Simulation summary

Calculations on neutral antisite Au on the Rb sublattice in ordered Rb0.5K1.5AuP (space group Pm, no. 6) (cell size N_atoms = 32) with HSE06 yield a calculated widest band gap in the vicinity of the Fermi level of 1.542 eV and a calculated E_LUMO − E_HOMO of 1.542 eV.
Calculations on a neutral Sc-on-In antisite in Sc2Au3In (space group P-3m1) (36-atom cell) with HSE06 yield a near-Fermi-level density of states (DOS, window half-width ≈ 0.4 eV) of 0.411 states/eV per atom.
With HSE06, we obtain for the (110) facet of Co3Al2Si (space group P4/mmm, no. 123) (t_film = 5.9 Å) (remark: doubtful: it includes the strain energy of another functional's geometry) an E_surf of 1.86 J/m2.
Calculations on Pt4Zn3Au (space group Fmm2, no. 42) with LDA yield a near-Fermi-level density of states (DOS, window half-width ≈ 0.4 eV) of 0.407 states/eV per atom.
With HSE06, we obtain for the (010) facet of wurtzite-derived cadmium germanium nitride (t_film = 3.4 Å) an average nearest-neighbor distance of 1.851 Å, a geometric slab thickness excluding atomic radii of 2.161 Å and a shortest interatomic contact of 1.746 Å.
Calculations on FrNa2P (space group Pmmn) with r2SCANh yield a calculated energy band gap of 0.88 eV.
With r2SCAN+rVV10, we obtain for a Br substitutional on Se (site 5 of 5) in ZrPt3Se5Te3 (space group P3m1, no. 156) (1 out of 15) a near-Fermi-level density of states (DOS, window half-width ≈ 0.4 eV) of 0.354 states/eV per atom.
With WC, we obtain for the (010) facet of Sc2WBiO8 (space group Cmmm, no. 65) (t_film = 3.4 Å) (remark: doubtful: it includes the strain energy of another functional's geometry) an E_surf of 0.97 J/m2.
Calculations on W2CoPt (space group I4/mmm, no. 139) with HSE06 yield a calculated energy band gap of 0.00 eV.
With r2SCAN+rVV10, we obtain for Bi substituting for Mn in Cs2MnSnTe4 (space group P-1) (1 in 4) (remark: doubtful: it includes the strain energy of another functional's geometry) a substitution energy of 2.02 eV.
With PBEsol, we obtain for a Ge substitutional on O (4-fold site) in pyrochlore-type indium pyrosilicate (1 out of 28) a substitution energy of 8.15 eV.
Calculations on the (110) facet of Sc3Rh2Ag (space group P4/mmm, no. 123) (t_film = 6.8 Å) with HSE06 yield a near-Fermi-level density of states (DOS, window half-width ≈ 0.2 eV) of 0.537 states/eV per atom.